Q: What does r2SCAN give for Zr4RhPt (space group Cmmm)?
A: The intensity reflection coefficient at 450 nm is 55 %, the intensity reflection coefficient at 550 nm is 60 %, the intensity reflection coefficient at 633 nm is 64 % and the intensity reflection coefficient at 650 nm is 64 %.

Task: estimate the r²SCAN shifted to the HSE06 gap result for Na2CeTeO6 (space group R-3).
Answer: lowest photon energy with direct absorption coefficient α_dir ≥ 1 μm⁻¹ 3.88 eV, calculated energy difference ΔE (absorption onset minus band gap) 0.19 eV, lowest photon energy with direct absorption coefficient α_dir ≥ 10 μm⁻¹ 4.09 eV, direct optical absorption coefficient α at λ = 589 nm 0.00 per μm and theoretical maximum power conversion efficiency of a 0.5 μm thick solar cell from direct absorption 0.1 %

Q: What does r²SCAN+U+rVV10 give for InVBr4 (space group C2/m)?
A: The modulus of the vanadium nuclear quadrupole coupling e²Qq/h is 0.598 MHz and the max. NQR freq. (V) is 0.117 MHz.

Task: estimate the HSE06 result for SrBiGaO4 (space group Cmcm).
Answer: calculated direct band gap 3.57 eV, calculated Eg (with SOC) 2.57 eV and calculated SOC-corrected minimum direct gap 3.05 eV

Task: estimate the r2SCAN result for Au14InAl (space group Amm2).
Answer: nearest-neighbour Au–Al distance 2.68 Å, Au–Au nearest-neighbor distance 2.82 Å and nearest-neighbour Au–In distance 2.86 Å

Q: What does r²SCAN+U give for CrTaNbO6 (space group P4_2nm)?
A: The density of states effective mass for electrons is 3.3 m_0, the conduction band effective density of states Nc at room temperature is 1.5e+20 cm⁻³, the energy difference from the first conduction band to the next with the same spin is 0.26 eV, the mh* is 2.2 m_0, the m*_DOS,h is 10 m_0 and the effective density of states in the valence band at room temperature is 8.2e+20 cm⁻³.

Task: estimate the r2SCAN result for MgPdTe (space group Pnma).
Answer: zz component of the Mg electric-field-gradient tensor in its principal axis system -1.80 ×10²¹ V/m², asymmetry parameter of the electric field gradient at Mg 0.48, modulus of the magnesium nuclear quadrupole coupling e²Qq/h 8.65 MHz, max. NQR freq. (Mg) 2.49 MHz, zz component of the Pd electric-field-gradient tensor in its principal axis system -3.97 ×10²¹ V/m² and asymmetry parameter of the electric field gradient at Pd 0.63

Q: What does r2SCAN give for VBeH (space group Cmcm)?
A: The intensity reflection coefficient at 450 nm is 51 %, the intensity reflection coefficient at 550 nm is 54 %, the intensity reflection coefficient at 633 nm is 58 % and the intensity reflection coefficient at 650 nm is 59 %.

Q: What does r²SCAN+rVV10 give for PdInBi3 (space group C2/m)?
A: The heat of formation is -0.08 eV per atom.

Task: estimate the HSE06 result for CoRh2GeO6 (space group R3).
Answer: calculated direct band gap 3.09 eV

Task: estimate the r2SCAN result for AgZn2InS4 (space group I-42m).
Answer: average volume of silver atoms by Bader partitioning 21.9 Å³, average volume of zinc atoms by Bader partitioning 13.5 Å³, average volume of indium atoms by Bader partitioning 18.6 Å³ and average volume of sulfur atoms by Bader partitioning 27.0 Å³

Task: estimate the r2SCAN result for Hf2Ni5Cu2 (space group C2/m).
Answer: modulus of the copper nuclear quadrupole coupling e²Qq/h 21.7 MHz and max. NQR freq. (Cu) 12.0 MHz

Task: estimate the r2SCAN result for LaAgIn (space group P-62m).
Answer: real relative permittivity (n² − k²) at 633 nm -4.0 and optical dielectric constant (imaginary part, 633 nm) 25

Measurements on ZnSiO3 (amorphous) find a density of 3.86 g/cm³ (glass).
Q: What does r2SCAN give for ZnSiO3 (space group Ibam)?
A: The energy above the convex hull is 39 meV per atom, the cohesive energy (E_coh) is 5.38 eV per atom and the density is 3.80 g cm⁻³.

Task: estimate the r2SCAN result for Y6As5Se (space group C2/m).
Answer: compression modulus 82 GPa

Q: What does r2SCAN give for LaPd3Ga (space group Imma)?
A: The unscreened Drude plasma energy is 3.65 eV, the lowest unscreened intraband plasma energy over electric-field directions is 2.95 eV, the lowest plasmon excitation energy is 10.19 eV, the −ε′/ε″ (633 nm) is 0.07, the solar absorptance at zero transmittance is 41 % and the T_vis of a 10 nm film is 26 %.

Task: estimate the r²SCAN+rVV10 result for C4H8N4O2 (space group P-1).
Answer: electron mass 6° off the [01−1] direction 1.5 m_0, electron mass 15° off the [1−1−1] direction 5.1 m_0 and effective mass mn* for electrons 19° away from the a axis 20 m_0

Task: estimate the r²SCAN+rVV10 result for the 121Sb Mössbauer spectrum of Ba6BiSb2At3 (space group C2/m).
Answer: Sb Mössbauer isomer shift with respect to InSb 1.15 mm/s, Sb Mössbauer quadrupole coupling constant e²qQ -1.97 mm/s, zz component of the Sb electric-field-gradient tensor in its principal axis system 4.49 ×10²¹ V/m² and asymmetry parameter of the electric field gradient at Sb 0.06

Q: What does r2SCAN give for ZrMoSi (space group Pnma)?
A: The Zr 4d partial density of states at the Fermi level per eV per Zr atom is 0.49, the Mo 4d partial density of states at the Fermi level per eV per Mo atom is 0.61 and the Si 3p partial density of states at the Fermi level per eV per Si atom is 0.083.

Q: What does r2SCAN give for UCrP (space group P2_1/m)?
A: The calculated Eg is 0.00 eV.

Task: estimate the r2SCAN result for Ta5Ir4Pd (space group P4/mmm).
Answer: per-atom electron population of the occupied Ta(5d) states 3.9, occupied Ta 5d band center relative to the Fermi level -2.83 eV, per-atom electron population of the occupied Ir(5d) states 7.9, occupied Ir 5d band center relative to the Fermi level -3.44 eV, per-atom electron population of the occupied Pd(4d) states 9.2 and occupied Pd 4d band center relative to the Fermi level -3.94 eV

Task: estimate the r2SCAN result for ScAu2Zn4 (space group P4_2/mnm).
Answer: zz component of the Sc electric-field-gradient tensor in its principal axis system 4.40 ×10²¹ V/m², asymmetry parameter of the electric field gradient at Sc 0.40, modulus of the scandium nuclear quadrupole coupling e²Qq/h 23.4 MHz, max. NQR freq. (Sc) 4.94 MHz, zz component of the Zn electric-field-gradient tensor in its principal axis system 4.32 ×10²¹ V/m² and asymmetry parameter of the electric field gradient at Zn 0.39

Task: estimate the r²SCAN+rVV10 result for C14H12CoN4O5 (space group C2/m).
Answer: per-atom electron population of the occupied Co(3d) states 7.2, DOS-weighted average of E − E_VBM over occupied Co 3d states -1.98 eV, per-atom electron population of the occupied C(2p) states 2.5, DOS-weighted average of E − E_VBM over occupied C 2p states -6.53 eV, per-atom electron population of the occupied O(2p) states 4.8 and DOS-weighted average of E − E_VBM over occupied O 2p states -5.01 eV

Q: What does r²SCAN+U give for ZnNiTi(PO4)3 (space group R3c)?
A: The Zn 3d partial density of states at the Fermi level per eV per Zn atom is 0.007, the Ni 3d partial density of states at the Fermi level per eV per Ni atom is 0.34, the Ti 3d partial density of states at the Fermi level per eV per Ti atom is 0.004, the P 3p partial density of states at the Fermi level per eV per P atom is 0.004 and the O 2p partial density of states at the Fermi level per eV per O atom is 0.094.

Task: estimate the r²SCAN+rVV10 result for ReSeS (space group P-1).
Answer: CB effective mass me* at 23° from the a* direction 0.50 m_0, effective mass of electrons at an angle of 19° to the crystallographic b axis 0.59 m_0 and me* at 19° from the ab-plane normal 6.1 m_0

Task: estimate the r2SCAN result for Nb6Al7 (space group R-3m).
Answer: Nb 4d partial density of states at the Fermi level per eV per Nb atom 1.14 and Al 3p partial density of states at the Fermi level per eV per Al atom 0.16

Task: estimate the HSE06 result for PaNp4S10 (space group I4/m).
Answer: calculated direct band gap 0.89 eV

Q: What does r2SCAN give for ThCo2SiC (space group Cmcm)?
A: The per-atom electron population of the occupied Th(6d) states is 2.8, the per-atom electron population of the occupied Th(5f) states is 0.6, the occupied Th 5f band center relative to the Fermi level is -2.45 eV, the per-atom electron population of the occupied Co(3d) states is 7.8, the occupied Co 3d band center relative to the Fermi level is -2.41 eV and the per-atom electron population of the occupied Si(3p) states is 2.9.

Q: What does r2SCAN give for Cu4Mo5O17 (space group P-1)?
A: The density of states effective mass for electrons is 5.6 m_0, the conduction band effective density of states Nc at room temperature is 3.3e+20 cm⁻³, the splitting between the lowest and second-lowest conduction bands is 0.01 eV, the mh* is 7.0 m_0, the m*_DOS,h is 5.3 m_0 and the effective density of states in the valence band at room temperature is 3.1e+20 cm⁻³.

Q: What does r2SCAN give for RhPd4In5 (space group P4/mmm)?
A: The volume-normalised absorption cross-section of a small spherical particle in water over 400–700 nm is 28 μm²/μm³ and the volume-normalised absorption cross-section of a small spherical particle in water over 700–1350 nm is 5.1 μm²/μm³.

Task: estimate the r²SCAN+U+rVV10 result for FeI2 (space group C2/m).
Answer: per-atom electron population of the occupied Fe(3d) states 6.3, DOS-weighted average of E − E_VBM over occupied Fe 3d states -3.97 eV, per-atom electron population of the occupied I(5p) states 5.5 and DOS-weighted average of E − E_VBM over occupied I 5p states -1.93 eV

Q: What does r²SCAN+U+rVV10 give for K2CuBr4 (space group P4/mmm)?
A: The heat of formation is -1.31 eV per atom.